Computed values

1. YRu2Al10 [Cmcm]: r2SCAN Ru–Al nearest-neighbor distance 2.56 Å, closest Al–Al contact distance 2.62 Å, Y–Al nearest-neighbor distance 3.13 Å
2. LiGeBr3 [R3c]: r2SCAN+rVV10 Ge–Br nearest-neighbor distance 2.57 Å, Li–Br nearest-neighbor distance 2.64 Å
3. Tl2PaNpO6 [I4/mmm]: r2SCAN Np–O nearest-neighbor distance 2.10 Å, Pa–O nearest-neighbor distance 2.10 Å, Tl–O nearest-neighbor distance 3.07 Å
4. RhAsP [P21/c]: r2SCAN As–P nearest-neighbor distance 2.34 Å, Rh–P nearest-neighbor distance 2.40 Å
5. Y10Ga3Si3 [P-62m]: r2SCAN Y–Si nearest-neighbor distance 2.94 Å, Y–Ga nearest-neighbor distance 2.96 Å
6. NbV4B6 [Cmmm]: r2SCAN closest B–B contact distance 1.78 Å, V–B nearest-neighbor distance 2.23 Å, Nb–B nearest-neighbor distance 2.36 Å
7. Mg5ZnIn2 [P63/mmc]: r2SCAN Zn–In nearest-neighbor distance 2.68 Å, Mg–Zn nearest-neighbor distance 2.76 Å, Mg–In nearest-neighbor distance 2.92 Å
8. Ba4LaTiNb3O15 [P3m1]: r2SCAN Nb–O nearest-neighbor distance 1.84 Å, Ti–O nearest-neighbor distance 1.93 Å, La–O nearest-neighbor distance 2.52 Å, Ba–O nearest-neighbor distance 2.72 Å
9. Na3Rh2USe6 [C2/m]: r2SCAN Rh–Se nearest-neighbor distance 2.56 Å, Na–Se nearest-neighbor distance 2.84 Å, U–Se nearest-neighbor distance 2.84 Å
10. Y3Ir8B6 [Fmmm]: r2SCAN Ir–B nearest-neighbor distance 2.12 Å, Y–B nearest-neighbor distance 2.93 Å, closest Y–Y contact distance 3.10 Å
11. Rb2VO(P2O7) [Pnma]: r2SCAN+U P–O nearest-neighbor distance 1.49 Å, V–O nearest-neighbor distance 1.59 Å, Rb–O nearest-neighbor distance 2.86 Å
12. EuAtCl [Pnma]: r2SCAN+rVV10 Eu–Cl nearest-neighbor distance 2.96 Å, Eu–At nearest-neighbor distance 3.48 Å
13. C18H10O3S3 [P-1]: r2SCAN+rVV10 C–H nearest-neighbor distance 1.08 Å, C–O nearest-neighbor distance 1.22 Å, closest C–C contact distance 1.38 Å, C–S nearest-neighbor distance 1.70 Å
14. Ba8Au2In [C2/m]: r2SCAN Ba–Au nearest-neighbor distance 3.30 Å, Ba–In nearest-neighbor distance 3.75 Å
15. Li4Tb3SbS8 [R-3m]: r2SCAN Li–S nearest-neighbor distance 2.74 Å, Sb–S nearest-neighbor distance 2.74 Å, Tb–S nearest-neighbor distance 2.74 Å
16. Li2EuScF8 [I-4]: r2SCAN Li–F nearest-neighbor distance 1.88 Å, Sc–F nearest-neighbor distance 2.11 Å, Eu–F nearest-neighbor distance 2.28 Å